Calculated properties

Q: What does r2SCAN, against HSE06's band edges give for Ru_i in Ge1 Hf1 O6 Sr2 (I4/m, #87)?
A: The donor ionization energy is 3.20 eV and the ionisation energy of the defect's deepest level with respect to the closer band edge is 3.19 eV.

Q: What does r2SCAN give for the (12-1) surface of Ag13 Zn2 (P-1, #2)?
A: The surface formation energy is 0.92 J/m^2.

Task: estimate the r2SCAN+rVV10 result for Ba2 S4 Si1 (P2_1/m, #11).
Answer: minimum energy separation to the next conduction band for states near the CBM 0.11 eV, effective electron mass mn* in the direction of lowest mass 0.76 m0, largest principal value of the conduction-band effective mass tensor 1.30 m0, energy separation between the CBM and the opposite-spin conduction band edge 0.00 eV, interband spacing to the next-higher band at the electron band edge 0.48 eV and minimum splitting between the top two valence bands near the VBM 0.00 eV

Q: What does r2SCAN+rVV10 give for the (101) surface of Ag1 Cd1 Li1 S4 Si1 (I-4, #82)?
A: The surface formation energy is 0.59 J/m^2.

Task: estimate the HSE06+D3 result for In2 P1 Sb1 (I-42d, #122).
Answer: calculated bandgap 0.99 eV

Q: What does r2SCAN+rVV10 give for Mn4Fe(OH)10F9·2H2O (P1, #1)?
A: The mean atomic volume is 9.7 Å³ per atom.

Q: What does r2SCAN give for the (001) surface of Mo2 Na1 O5 (P-1, #2)?
A: The surface formation energy is 0.36 J/m^2.

Q: What does HSE06 give for Br3 K1 Sn1 (Pnma, #62)?
A: The high-frequency dielectric constant is 4.43, the lowest optical phonon frequency ω_opt(Γ) is -53 cm^-1 and the maximum zone-center phonon frequency with LO-TO splitting is 165 cm^-1.

Task: estimate the r2SCAN result for Mg2PtO4 (Cm).
Answer: enthalpy of formation -1.99 eV/atom

Task: estimate the HSE06 with spin-orbit coupling where it matters, averaged at 300 K, over all directions result for Be1 F1 P1 Sr1 (P4/nmm, #129).
Answer: avg. mh* at the HSE06 level 0.62 m0

Q: What does HSE06+D3 give for B1 Se3 W1 (R3m, #160)?
A: The enthalpy of formation is -0.47 eV/atom.

Task: estimate the r2SCAN result for the (001) surface of CoGeSe (P21/c).
Answer: r2SCAN-calculated energy of nondissociative adsorption of H2 -0.46 eV